First-principles data

Compound	Symmetry	Case	Method	Remark	Result
AlBiO3	P4mm, no. 99	mercury-on-aluminum substitution (Hg_Al), 1 of 8 replaced	r2SCAN+D3(BJ)-ATM	doubtful: the moment doesn't fit the electron count, so bands are partly filled on this k-mesh	cell spin magnetic moment 0.630 μB; max. atomic spin moment m_s 0.058 μB
CoCu3Pt3	R3m, no. 160	(11-20) facet, 5.3 Å thick layer	DFT-PBEsol	-	net magnetic moment μ 0.26 μB per atom
TiCu2	Cmcm	(100) surface, 7.9 Å film	DFT-PBEsol	-	work function 4.90 eV
Ge2HfTa2	P4/mbm, no. 127	(100) facet, 6.9 Å thick layer	DFT-HSE06	-	calculated electronic band gap 0.00 eV
Mn6FeCo	P4/mmm	-	DFT-PBEsol	doubtful	lattice parameter a 4.925 Å; lattice parameter c 3.448 Å
C6NbSi3Ta2	P3m1, no. 156	germanium-on-carbon substitution (Ge_C) (site 6 of 6), 1 of 24 replaced	DFT-r2SCAN	-	electronic DOS in a window of about ±0.4 eV centered on the Fermi energy 0.207 states/eV per atom
CaSbSc	I4/mmm, no. 139	-	r2SCAN-L	-	electronic DOS in a window of about ±0.2 eV centered on the Fermi energy 1.079 states/eV per atom
Ca2F2S	P-3m1, no. 164	(10-11) facet, 9.0 Å thick layer	r2SCAN+D3(BJ)	-	EA 0.91 eV
magnesium heptaboride	C2/m, no. 12	lead-on-boron substitution (Pb_B) (site 2 of 5), 1 of 56 replaced	optB88-vdW	doubtful: it includes the strain energy of another functional's geometry	substitution energy E_sub 7.14 eV
CdZn7S5Se3	P3m1	Sb substituting for S (site 2 of 5), 1 in 15	DFT-PBEsol	doubtful: the moment doesn't fit the electron count, so bands are partly filled on this k-mesh	cell spin magnetic moment 0.748 μB; max. atomic spin moment m_s 0.170 μB
AsCo5Cr	P4/mmm, no. 123	neutral antisite arsenic on the cobalt sublattice (As_Co) (12-fold site), 28-site supercell	DFT-HSE06	-	electronic DOS in a window of about ±0.4 eV centered on the Fermi energy 0.387 states/eV per atom; spin polarization P close to the Fermi level -7.97 %; cell spin magnetic moment 30.73 μB; max. atomic spin moment m_s 1.656 μB
BaCo4P4Y	P4/mmm, no. 123	(101) facet, 10.6 Å thick layer	HISS	-	work function 4.62 eV
lanthanum antimonide	-	(110) film, ~15 Å thick, outermost La replaced by Lu	DFT (LDA)	-	work function 4.29 eV
ordered In0.625Al0.375As	P222, no. 16	neutral antisite aluminum on the indium sublattice (Al_In) (site 4 of 4), 32-site supercell	HISS	-	calculated widest gap in the density of states around E_F 1.621 eV; calculated HOMO-LUMO gap 1.621 eV
Ga3NPSb	Imm2	-	DFT-PBEsol	-	formation energy per atom -0.05 eV/atom
Ga3Ge2O14Sr3Ta	P321, no. 150	aluminum-on-germanium substitution (Al_Ge), 1 of 4 replaced	AM05	doubtful: it includes the strain energy of another functional's geometry	substitution energy E_sub -0.69 eV
Ir5Ti6	Cmmm, no. 65	neutral missing iridium atom (v_Ir) (site 1 of 3), supercell size: 33 atoms, chemical potential limit: Ir-rich	DFT-r2SCAN	-	defect formation enthalpy ΔH_f 2.80 eV
trivanadium tetrasulfide	C2/m, no. 12	-	DFT-HSE06	not the ground state	electronic DOS in a window of about ±0.2 eV centered on the Fermi energy 0.110 states/eV per atom; spin polarization P close to the Fermi level 15.48 %; max. atomic spin moment m_s 2.073 μB
Ti3Pt2NiGe3	Imm2	-	DFT-PBEsol	-	Debye temperature from elastic wave velocities 364.8 K
AuCaLaPd	-	(110) film, ~10 Å thick, outermost Au replaced by Ag	DFT-PBEsol	-	mean NN distance 2.909 Å; thickness d from the bottommost to the topmost atom 7.894 Å; first-neighbor distance from a substitutional site to the film's host atoms 3.006 Å
CuGaHg2Te4	I-4, no. 82	-	DFT-PBEsol	-	calculated HOMO-LUMO gap 0.000 eV
iron dititanate	Cmcm, no. 63	(001) facet, 5.0 Å thick layer	HISS	-	max. atomic spin moment m_s 3.541 μB
Mo3Nb4V2	P-3m1, no. 164	-	r2SCAN+SOC	-	cell volume per atom 16.1 Å^3/atom
CrPd3	Fmmm, no. 69	-	DFT-PBEsol	-	electronic DOS in a window of about ±0.4 eV centered on the Fermi energy 1.123 states/eV per atom; max. atomic spin moment m_s 2.939 μB